{"formula": "FePtRhW", "sg": "I-4m2, no. 119", "xc": "DFT (r2SCAN)", "spontaneous magnetization [T]": 0.54, "spin polarization P at the Fermi energy [%]": -21}
{"formula": "PuRbS3Sn", "sg": "P21/m, no. 11", "xc": "r²SCAN+rVV10", "spontaneous magnetization [T]": 0.32}
{"formula": "BiCa2", "sg": "P4/nmm, no. 129", "xc": "r²SCAN+rVV10", "spontaneous magnetization [T]": 0.12, "spin polarization P at the Fermi energy [%]": 58}
{"formula": "N2S3U2Y", "sg": "I4/mmm, no. 139", "xc": "DFT (r2SCAN)", "spontaneous magnetization [T]": 0.22, "spin polarization P at the Fermi energy [%]": 94}
{"formula": "SrCa7Mn6Fe2O24", "sg": "Amm2", "xc": "r²SCAN+U", "spontaneous magnetization [T]": 0.39, "spin polarization P at the Fermi energy [%]": 100}
{"formula": "Fe5GaNi6", "sg": "Immm, no. 71", "xc": "DFT (r2SCAN)", "spontaneous magnetization [T]": 1.56, "spin polarization P at the Fermi energy [%]": -48}
{"formula": "CrGeO6Rh", "sg": "P42nm, no. 102", "xc": "r²SCAN+U", "spontaneous magnetization [T]": 0.13, "spin polarization P at the Fermi energy [%]": 100}
{"formula": "FePtCl6·6H2O", "sg": "P-1", "xc": "r²SCAN+U+rVV10", "spontaneous magnetization [T]": 0.14}